[RPBE on r2SCAN+rVV10 geometries] Pt(111)/Pca2_1-Hf0.5Zr0.5O2(111)/Pt(111) junction in short circuit, 6 cation planes thick, ordered alloy, fcc Pt strained to fit the film, abrupt single-domain model, polarization counted from cubic fluorite, with 1/2 N added for each outermost cation at its top interface, polarized away from the top interface (remark: not checked against measurements; an electrode reconstructed; an electrode reconstructed in the reference capacitor; includes any change in the interface's reconstruction): formation energy with respect to the stoichiometric interface and N2 at 0 K, without corrections = 1.25 eV per N added
[PBEsol on r2SCAN+rVV10 geometries] hexagonal wurtzite AlN(0001) slab between the Ti-terminated (111) surfaces of two TiN electrodes shorted together, 8 cation planes thick, rock-salt TiN strained to fit the film, abrupt single-domain model, with 1 N added for each outermost cation at its top interface, polarized away from the top interface (remark: not checked against measurements; an electrode reconstructed; includes any change in the interface's reconstruction): formation energy with respect to the stoichiometric interface and N2 at 0 K, without corrections = -0.28 eV per N added
[RPBE on r2SCAN+rVV10 geometries] a shorted capacitor of polar (Pca21) Hf0.5Zr0.5O2 (001) between O-ended IrO2(100) electrodes, 8 cation planes thick, ordered alloy, rutile IrO2 strained to fit the film, abrupt single-domain model, polarization counted from cubic fluorite, with 1/2 N added for each outermost cation at its top interface, polarized toward the top interface (remark: not checked against measurements; the reference film became distorted at an interface; includes any change in the interface's reconstruction): formation energy with respect to the stoichiometric interface and N2 at 0 K, without corrections = 2.11 eV per N added
[RPBE on r2SCAN+rVV10 geometries] a shorted capacitor of polar (Pca21) Hf0.5Zr0.5O2 (111) between Rh(111) electrodes, 6 cation planes thick, ordered alloy, fcc Rh strained to fit the film, abrupt single-domain model, polarization counted from cubic fluorite, with 1/2 N added for each outermost cation at its top interface, polarized away from the top interface (remark: not checked against measurements; includes any change in the interface's reconstruction): formation energy with respect to the stoichiometric interface and N2 at 0 K, without corrections = 0.47 eV per N added